Calculated properties

formula & system & method & remark & result \\
\hline
CH$_{3}$OH* + I* → CH$_{3}$O* + HI* on Mo(110) (5.3 I/nm² precoverage) & simulation cell of 1.12 nm² in the surface plane & r2SCAN+rVV10//rev-vdW-DF2 & not checked against measurements; the layer rearranges into a higher form than its reference, and a lower one may exist & energy of reaction with all species adsorbed separately 0.75 eV \\
amorphous SrTiO3 & reaction Ti-O + NH3 → Ti-NH2 + H-O of one molecule with one Ti-O bond, at one 1.92 Å bond picked as typical, with the attacked Ti bonded to 5 O, and the leaving O to 3 Ti and 2 Sr at angles of 84°, 92°, 102° and 114° to the bond & PBE0-D3(BJ) on r2SCAN+rVV10 geometries & the same calculation in r2SCAN+rVV10 missed its lab check on reaction energies; a learned potential made the glass; other bonds change too; the search is unsure in glasses with a metal; the attacked bond doesn't fully break & product-state energy with the free molecule plus empty glass as the zero of energy (negative = more stable) 0.96 eV \\